DFT results

tetragonal S4SnZn2 (space group I-42m, No. 121), 300 K by r²SCAN => 50% thermal conductivity accumulation frequency 41 cm^-1, 90% thermal conductivity accumulation frequency 80 cm^-1
triclinic Ag2Cr2O7 (space group P-1, No. 2), free holes by HSE06 + spin-orbit coupling => S (900 K, doping 1e+18 cm⁻³) 798 μV K⁻¹, S (900 K, doping 1e+19 cm⁻³) 600 μV K⁻¹, S (900 K, doping 1e+20 cm⁻³) 401 μV K⁻¹, S (900 K, doping 1e+21 cm⁻³) 203 μV K⁻¹